Computed values

- hexagonal FeNi$_2$ (P$\bar{6}$2m), (10$\bar{1}$0) face, d$_{slab}$ = 5.9 Å: EAM (force field) surface energy 1.51 J m⁻²
- orthorhombic ClSSc (Pmmn), atomically thin sheet, thickness of 3 layers: TPSS (remark: doubtful) effective mass of electrons 0.81 m_e